Calculations on Pt diffusion along the coincidence interface of Cu(111) with N-terminated WC-type TaN(0001) (matched at 4:3 surface cells, rotated by 30°, TaN strained by -0.6% and -0.6%) with r2SCAN meta-GGA (remark: this method missed its lab check; an idealized interface) yield an energy of the segregated solute minus that at its most stable site in bulk Cu of -0.01 eV. Calculations on O transport along the Σ11 (332)/[1-10] symmetric tilt grain boundary in face-centred cubic Cu with r2SCAN meta-GGA (remark: this method missed its lab check) yield an energy of the segregated solute minus that at its most stable site in bulk Cu of -1.00 eV. With r2SCAN meta-GGA, we obtain for B diffusion along the coincidence interface of Cu(111) with bcc Ta(110) (14:10 coincidence cell, rotation angle 10.2°, Ta strained by 3.1% and -2.7%) (remark: this method missed its lab check; an idealized interface) an energy of the segregated solute minus that at its most stable site in bulk Cu of -1.87 eV. Calculations on cobalt diffusion along the coincidence-site-lattice interface between copper (111) and titanium-terminated TiN(111) (lattices matched 4:3 by surface cells, in-plane rotation 30°, TiN lattice strained to fit by -2.4% and -2.4%) with RPBE (remark: the same calculation in r2SCAN missed its lab check; an idealized interface) yield an energy of the segregated solute minus that at its most stable site in bulk Cu of -0.39 eV. With RPBE, we obtain for Cl diffusion along the coincidence interface of Cu(111) with N-terminated wurtzite AlN(000-1) (lattices matched 13:9 by surface cells, in-plane rotation 13.9°, AlN lattice strained to fit by -2.2% and -2.2%) (remark: the same calculation in r2SCAN missed its lab check; an idealized interface; the cell's two interfaces act on each other across the thin layer) an energy of the segregated solute minus that at its most stable site in bulk Cu of -1.33 eV. Calculations on Co diffusion along the coincidence interface of Cu(111) with two sheets of 2H-MoS2 (lattices matched 19:12 by surface cells, in-plane rotation 6.6°, MoS2 lattice strained to fit by -0.2% and -0.2%) with rev-vdW-DF2 (remark: the same calculation in r2SCAN missed its lab check; an idealized interface) yield an energy of the segregated solute minus that at its most stable site in bulk Cu of -0.15 eV. Calculations on C diffusion along the Cu(111)/Ti(0001) coincidence interface (4:3 coincidence cell, rotation angle 30°, Ti strained by -0.6% and -0.6%) with r2SCAN meta-GGA (remark: this method missed its lab check; an idealized interface; the defect probably lies lower away from the interface) yield an energy of the segregated solute minus that at its most stable site in bulk Cu of -2.27 eV. With RPBE, we obtain for Al diffusion along the coincidence interface of Cu(111) with Al-terminated α-Al2O3(0001) (lattices matched 13:4 by surface cells, in-plane rotation 13.9°, Al2O3 lattice strained to fit by -4.2% and -4.2%) (remark: the same calculation in r2SCAN missed its lab check; an idealized interface; the cell's two interfaces act on each other across the thin layer) an energy of the segregated solute minus that at its most stable site in bulk Cu of -2.03 eV.